- trigonal Mo4S7Se (P3m1): SevenNet-l3i5+D3(BJ) (machine-learned potential) VRH shear modulus G 25.79 GPa, aggregate Young's modulus Y (VRH) 67.79 GPa, c11 189.2 GPa, c12 82.46 GPa, c13 15.90 GPa, c33 59.39 GPa
- trigonal CoRu2Ni (P3m1): PET-OMat-S (machine-learned potential) VRH shear modulus G 116.2 GPa, aggregate Young's modulus Y (VRH) 298.3 GPa, c11 407.5 GPa, c12 154.4 GPa, c13 132.7 GPa, c33 411.1 GPa
- Ba2AsNbO6 (P4/mmm): MACE-MPA-0 (machine-learned potential) VRH shear modulus G 62.79 GPa, aggregate Young's modulus Y (VRH) 159.4 GPa, c11 229.1 GPa, c12 72.10 GPa, c13 75.61 GPa, c33 150.5 GPa
- galena (PbS) (Fm-3m), started as R3m: PET-MAD-S 1.6 (machine-learned potential) VRH shear modulus G 27.44 GPa, aggregate Young's modulus Y (VRH) 70.87 GPa, c11 130.9 GPa, c12 19.44 GPa, c44 16.35 GPa, ΔE relative to the B1 phase -0.90 meV per atom; vs measured: shear modulus 34.3 GPa (treated as isotropic solid), Young's modulus 68.95 GPa (polycrystal, resonant ultrasound spectroscopy), C11 127 GPa (rock salt, 300 K), C12 29.8 GPa (300 K), C44 24.8 GPa (300 K)